Computed values

## cubic U₄CN₃ (space group Pm3̄m, cubic)
r²SCAN results
energy released upon reaction with solid Fe: 0.00 eV/atom
first-step mass gain due to Fe uptake: 0.0 %